Crystal & Space group & System & Theory & Remark & Work function [eV] \\
\hline
Sc$_{4}$Pd$_{2}$NiZn intermetallic & R-3m & (11-20) surface plane, thickness t = 6.9 Å & PBEsol & - & 3.56 \\
SrLa$_{7}$ intermetallic & Immm & (010) surface plane, thickness t = 11.4 Å & vdW-DF2 & - & 2.14 \\
Cr$_{4}$Ru intermetallic & - & (100) surface slab, approximately 10 Å thick, {210} in cubic notation, with manganese replacing the outermost chromium & r²SCAN & doubtful & 4.10 \\
Ag$_{9}$Cu intermetallic & P4/m & (101) surface plane, thickness t = 13.5 Å & v2-sregTM & - & 4.21 \\
SrAu$_{2}$Al$_{2}$ intermetallic & - & (100) surface slab, thickness ≈ 9 Å, indices referred to the ordered cell, In substituted for the outermost Al & HISS+SOC & - & 4.03 \\
Ta3W2Ru & P4/mmm & (110) surface, 6.8 Å film & vdW-DF2 & - & 4.97 \\
TiCoAl intermetallic & P6$_{3}$/mmc & (10-10) surface plane, thickness t = 10.8 Å & PBEsol & - & 3.49 \\
ScZrSi & P4/nmm & (100) surface, 16.0 Å film & r²SCAN+rVV10 & - & 3.54 \\
WRh5 & P-62m & (10-10) surface, 16.3 Å film & r²SCAN+D3(BJ)-ATM+SOC & - & 4.44 \\
MoIr$_{2}$Co intermetallic & I4/mmm & (100) surface plane, thickness t = 5.7 Å & HSE06 & - & 4.97 \\
IrCo3Te8 & C2/m & sheet, 2 layers & LDA & doubtful & 4.96 \\
VRh$_{3}$Ga$_{2}$ intermetallic & P4/mmm & (110) surface plane, thickness t = 4.0 Å & HSE06 & - & 4.53 \\
Sc$_{4}$ZrRh$_{5}$ intermetallic & P4/mmm & (101) surface plane, thickness t = 12.4 Å & PBEsol & - & 3.59 \\
CrPt3 & P63/mmc & (0001) surface, 11.2 Å film & r²SCAN & - & 5.23 \\
Ti$_{5}$In intermetallic & Amm2 & (010) surface plane, thickness t = 5.9 Å & LDA & doubtful: the cells may differ in a second way, such as a distortion that only some of them made, so their differences needn't come from the stated change & 3.92 \\
CaCuAl intermetallic & - & (100) surface slab, thickness ≈ 14 Å, indices referred to the ordered cell, Zn substituted for the outermost Cu & LDA & - & 3.52 \\
V$_{2}$W intermetallic & - & (10-10) surface slab, approximately 11 Å thick, {211} in cubic notation, with chromium replacing the outermost vanadium & PBEsol & - & 4.37 \\
SrCoNi$_{2}$ intermetallic & R-3m & (11-20) surface plane, thickness t = 6.0 Å & r²SCAN & - & 3.39 \\
Y2CuGa & - & (110) film, about 7 Å thick, with In for the outermost Ga & SOGGA & - & 3.82 \\
Au$_{5}$Ag intermetallic & - & (10-10) surface slab, ~9 Å thick ({11-20} of the parent hexagonal lattice) & r²SCAN & - & 5.00 \\
Zr4PtCu & I422 & (100) surface, 13.3 Å film & PBEsol & - & 3.38 \\
Sc$_{3}$Ru$_{2}$Al intermetallic & P4/mmm & (110) surface plane, thickness t = 9.1 Å & r²SCAN & - & 4.00 \\
VSnS$_{2}$Se$_{2}$ & Pm & 2D form, thickness of 2 layers & rev-vdW-DF2 & doubtful & 5.73 \\
Zr3TiAs4 & P3m1 & (11-20) surface, 9.3 Å film & r²SCAN & - & 3.99 \\
Ca$_{3}$PdCu intermetallic & - & (010) surface slab, thickness ≈ 8 Å, indices referred to the ordered cell, La substituted for the outermost Ca & r²SCAN & - & 2.70 \\
NbVMo$_{2}$ intermetallic & Fm-3m & (110) surface plane, thickness t = 6.6 Å & HISS+SOC & - & 4.77 \\
Ir$_{4}$CuAl$_{5}$ intermetallic & P4/mmm & (110) surface plane, thickness t = 4.2 Å & r²SCAN+SOC & - & 4.99 \\
platinum germanide (Pt$_{5}$Ge) & C2/m & (110) surface plane, thickness t = 4.5 Å & r²SCAN & - & 5.45 \\
Mg$_{4}$La$_{2}$PtPd intermetallic & Amm2 & (010) surface plane, thickness t = 10.7 Å & HISS & - & 3.20 \\
BaMg$_{2}$Ga$_{6}$ intermetallic & Immm & (100) surface plane, thickness t = 4.3 Å & PBEsol & - & 3.28 \\
HfZrMo intermetallic & I4mm & (100) surface plane, thickness t = 8.4 Å & SG4 & - & 3.27 \\
PtCuAl intermetallic & F-43m & (110) surface plane, thickness t = 10.2 Å & vdW-DF3-opt1 & - & 4.72 \\